DFT results

Crystal	System	Functional	Remark	Be–P separation averaged over 4 neighbours of the defect's beryllium atom (64-site supercell, single-k-point sampling) [Å]	Mg–P separation averaged over 3 neighbours of the defect's magnesium atom (64-site supercell, single-k-point sampling) [Å]
indium phosphide	Be-Mg pair (Be(In)–Mg(In)), charge 0, Cs symmetry	PBEsol at r²SCAN's lattice	the defect has a further local mode, which wasn't calculated; further local modes may be missing	2.203	2.491